Computed values

* CuCr$_4$VS$_8$ [Cm]: DFT (r2SCAN) net magnetic moment 0.00 μB/atom
* ReGaGe [P4/nmm]: DFT (r2SCAN) net magnetic moment 0.00 μB/atom
* Li$_2$HfBr$_6$ [P$\bar{3}$1m]: r²SCAN+rVV10 net magnetic moment 0.00 μB/atom
* CuBe$_3$ [P6$_3$/mmc]: DFT (r2SCAN) net magnetic moment 0.00 μB/atom
* Ba$_2$Al$_2$ThO$_7$ [C2/c]: DFT (r2SCAN) net magnetic moment 0.00 μB/atom
* V$_3$Mn$_3$BeSi$_2$ [P$\bar{6}$2m]: DFT (r2SCAN) net magnetic moment 0.00 μB/atom
* NdAgTe$_2$ [P$\bar{3}$m1]: DFT (r2SCAN) (remark: 4f moments left out) net magnetic moment 0.00 μB/atom
* Na$_2$MoO$_4$ (disodium molybdate) [Fd$\bar{3}$m]: hybrid DFT (HSE06) net magnetic moment 0.00 μB/atom
* C$_4$Cl$_4$ [P$\bar{1}$]: r²SCAN+rVV10 net magnetic moment 0.00 μB/atom
* Ca$_2$CdS$_3$ [Immm]: r²SCAN+rVV10 net magnetic moment 0.00 μB/atom
* FeRuO$_4$ [I4$_1$md]: r²SCAN+U net magnetic moment 0.00 μB/atom
* Na2MnS2 [Ibam]: DFT (r2SCAN) net magnetic moment 0.00 μB/atom
* Pt2HgPo3 [P-3m1]: r²SCAN+rVV10 net magnetic moment 0.00 μB/atom
* HSBr [P21]: r²SCAN+D4 net magnetic moment 0.00 μB/atom
* RbC$_4$PO$_3$ [P1]: r²SCAN+rVV10 net magnetic moment 0.00 μB/atom
* Li$_2$V$_7$O$_9$ [P$\bar{1}$]: DFT (r2SCAN) (remark: the magnetic order is undecided) net magnetic moment 0.14 μB/atom